DFT results

Q: What does GGA-PBEsol give for Ca3Al3Ge2NbO14 (P321) (remark: doubtful)?
A: The average electron effective mass is 1.87 mₑ.

Task: estimate the HLE16 result for Sr2LuAsO6 (C2/m).
Answer: average electron effective mass 0.59 mₑ

Q: What does MGGAC give for Ca4N2HCl (R-3m)?
A: The average electron effective mass is 0.86 mₑ.

Q: What does r²SCAN+D4 give for C8H18As2O4 (C2/m) (at p = 4 GPa)?
A: The average electron effective mass is 2.70 mₑ.

Task: estimate the r²SCAN+rVV10 result for SnAsS3 (R-3).
Answer: average electron effective mass 0.46 mₑ

Q: What does LDA give for a sheet of Sn4Se3Te (+1.5% biaxial strain in its plane)?
A: The average electron effective mass is 0.17 mₑ.

Q: What does optPBE-vdW give for LaOsSbO6 (P312)?
A: The average electron effective mass is 1.27 mₑ.

Q: What does r²SCAN give for Cs2SrTe2 (Ibam)?
A: The average electron effective mass is 0.31 mₑ.

Task: estimate the r²SCAN result for a two-dimensional (2D) nanosheet of InGa2TeSe2 (uniaxial strain of +3% in the sheet plane, transverse to the shortest primitive vector, no Poisson relaxation).
Answer: average electron effective mass 0.17 mₑ

Q: What does LDA give for C2Cl3N (P21/c) (at 1.5 GPa)?
A: The average electron effective mass is 1.26 mₑ.

Task: estimate the r²SCAN+D3(BJ) result for C2H7N3O2 (P-1).
Answer: average electron effective mass 3.21 mₑ

Task: estimate the r²SCAN+D3(BJ) result for SiH2Br2 (C2/c) (remark: doubtful).
Answer: average electron effective mass 0.77 mₑ

Q: What does GGA-PBEsol give for Cs2NaGaBr6 (Fm-3m) (on the lattice of Cs2NaInBr6)?
A: The average electron effective mass is 0.32 mₑ.

Task: estimate the mBJ result for Ga2SnGeO7 (Cm) (in the unit cell of In2SnGeO7).
Answer: average electron effective mass 0.33 mₑ

Q: What does LDA give for Cu2CdSiSeS3 (P1)?
A: The average electron effective mass is 0.16 mₑ.

Q: What does AM05 give for NaMgYI6 (P312) (in the unit cell of NaMgBiI6)?
A: The average electron effective mass is 0.77 mₑ.